A sheet of SbVSe4 (P2/m) (2 layers) was studied in PBE+D3(BJ), where its workfunction equals 5.29 eV. Within r²SCAN, the (010) surface of platinum digermanide (PtGe2) (Pnnm) (15.5-Å-thick slab) is found to have a workfunction of 4.65 eV. The (11-20) surface of PtSeTe (P3m1) (7.8 Å film) was studied in LDA, where its workfunction equals 5.21 eV. Within r²SCAN, Co3Ir2 (001) (Immm) (12.9-Å-thick slab) (remark: doubtful) is found to have a workfunction of 4.83 eV.